HSE06 hybrid DFT gives CuAlO2 (space group No. 92) a magnetic moment of 0.00 μB/atom.
r2SCAN meta-GGA predicts that Ag2GaO3 (space group P63/mcm) has a magnetic moment of 0.00 μB/atom.
r2SCAN+U predicts that Sr8Cu4(NO4)(AsO4)7 (space group Pm) has a magnetic moment of 0.00 μB/atom.
r2SCAN meta-GGA predicts that YNi3 (space group R3m) has a magnetic moment of 0.16 μB/atom. Experiment gives YNi3 (R-3m) a saturation moment per atom of 0.04 μB.
r2SCAN meta-GGA gives Sc5Ir2O12 (space group No. 12) (remark: the magnetic order is undecided) a magnetic moment of 0.16 μB/atom.
HSE06 hybrid DFT gives La5Nd3O12 (space group No. 199) (remark: 4f moments left out) a magnetic moment of 0.00 μB/atom.
r2SCAN+rVV10 gives Ca9Sb2Te6 (space group No. 162) a magnetic moment of 0.00 μB/atom.
HSE06 hybrid DFT predicts that YIrO3 (space group No. 62) has a magnetic moment of 0.00 μB/atom.
r2SCAN meta-GGA gives Nd6Mg23 (space group No. 225) (remark: 4f moments left out) a magnetic moment of 0.00 μB/atom.
r2SCAN+rVV10 gives InGa3Sb3As (space group No. 160) a magnetic moment of 0.00 μB/atom.
r2SCAN meta-GGA gives MgB12H12 (space group No. 146) a magnetic moment of 0.00 μB/atom.
r2SCAN+rVV10 gives LiCuSc2Se4 (space group No. 6) a magnetic moment of 0.00 μB/atom.